Simulation summary

Task: estimate the r2SCAN+rVV10 result for V(Al)^{0} in AlGa2N3 in Imm2.
Answer: change in net spin moment caused by a single vacancy 3 Bohr magnetons

Q: What does r2SCAN meta-GGA give for a neutral La vacancy in LaMgAg in P-62m?
A: The change in net spin moment caused by a single vacancy is 0.00 Bohr magnetons.

Task: estimate the r2SCAN meta-GGA result for V(Cu)^{0} in Cu2SiTeS2 in Imm2.
Answer: change in net spin moment caused by a single vacancy 0.00 Bohr magnetons

Task: estimate the r2SCAN meta-GGA result for V(Cu)^{0} in Cu5Pd4Si in P-1.
Answer: change in net spin moment caused by a single vacancy 0.00 Bohr magnetons

Q: What does r2SCAN meta-GGA give for V(O)^{0} in double perovskite WNiBa2O6?
A: The change in net spin moment caused by a single vacancy is 0.00 Bohr magnetons.

Q: What does r2SCAN+rVV10 give for V(Ge)^{0} in alpha-GeTe in R3m?
A: The change in net spin moment caused by a single vacancy is 0.00 Bohr magnetons.

Task: estimate the r2SCAN+rVV10 result for V(Zn)^{0} in ZnAgCeAs2 in P3m1.
Answer: change in net spin moment caused by a single vacancy 0.01 Bohr magnetons

Task: estimate the r2SCAN meta-GGA result for V(N)^{0} in Y4N2Te2S in C2/m.
Answer: change in net spin moment caused by a single vacancy 0.00 Bohr magnetons

Task: estimate the r2SCAN meta-GGA result for a neutral N vacancy in Hf3O3N2 in Cmcm.
Answer: change in net spin moment caused by a single vacancy 1 Bohr magnetons

Q: What does r2SCAN+rVV10 give for V(Se)^{0} in HfGeSe3 in Pnma?
A: The change in net spin moment caused by a single vacancy is 0.00 Bohr magnetons.

Task: estimate the r2SCAN+rVV10 result for V(Hf)^{0} in HfAg2Ba2Se5 in C2/m.
Answer: change in net spin moment caused by a single vacancy 0.00 Bohr magnetons

Q: What does r2SCAN meta-GGA give for V(N)^{0} in Zn3Nb3N in Fd-3m?
A: The change in net spin moment caused by a single vacancy is 0.00 Bohr magnetons.